Computed values

Compound, System, Functional, Remark, net Rh atom uptake per ALD cycle at 100 °C [atoms/nm²]
Rh(111) surface under thermal ALD of Rh with [RhCl(CO)2]2 and B2H6 supplied in turn, "doses: 10 Pa for 2 s then 100 Pa for 10 s, with 5 s purges", a mean-field microkinetic model on r²SCAN+rVV10//rev-vdW-DF2 (worse than guessing on published processes), "this model missed its lab check; the model has no sink for the precursor's carbon, so any that stays limits growth; saturation is unsure, as dense layers rebuild the surface; the slab's lower magnetic state isn't used; no growth of Rh, with solid B favoured; that may be false, as this functional puts deposition too far uphill; not yet steady", 0.12